{"formula": "Y6MnSn2", "sg": "P-62m", "case": "(10-10) surface, 20.9 Å film", "xc": "optB88-vdW", "workfunction [eV]": 2.7}
{"formula": "Ti8Zn(110)", "sg": "I4/mmm, No. 139", "case": "12.2 Å film", "xc": "vdW-DF2", "workfunction [eV]": 4.3}
{"formula": "ScZrPd4Ga2", "sg": "P-6m2, No. 187", "case": "neutral scandium-on-zirconium antisite defect (ScZr), 32-atom cell", "xc": "r2SCAN", "mean radial shift ⟨Δr⟩ of the defect's first neighbours (negative if inward) [Å]": 0.008, "largest atomic shift in the host crystal [Å]": 0.015}
{"formula": "LaRhGa", "case": "film, in (10-10) orientation,, about 12 Å thick (on the ordered crystal's own axes), with Zr for the outermost La", "xc": "PBEsol", "avg. NN distance rNN [Å]": 2.657, "out-of-plane distance between the outermost atoms [Å]": 10.20, "distance from a substituted site to the nearest host atom in the film [Å]": 2.502}
{"formula": "Ru6CoCuAl8", "sg": "P4/mmm, No. 123", "case": "gold-on-cobalt substitution (AuCo), 1 in 4", "xc": "MACE-MPA-0 (machine-learned potential)", "substitutional energy [eV]": 0.0}
{"formula": "Sr3Ga2P4", "sg": "C2/c", "case": "In substituting for Ga, 1 in 8", "xc": "revM11", "computed width of the largest electronic gap close to EF [eV]": 6.000, "computed occupied-unoccupied gap [eV]": 6.000}
{"formula": "TiPd7Cu4(10-10)", "sg": "P-3m1, No. 164", "case": "11.1 Å film", "xc": "r2SCAN+SOC", "remark": "doubtful: the cell's symmetry or starting geometry may have kept it from a lower structure", "electronic DOS in a window of about ±0.2 eV centered on the Fermi energy [states/eV per atom]": 0.492}
{"formula": "Hf3RhCo2", "sg": "Cmmm, No. 65", "xc": "optPBE-vdW", "remark": "doubtful: it includes the strain energy of another functional's geometry", "enthalpy of formation [eV/atom]": -0.5}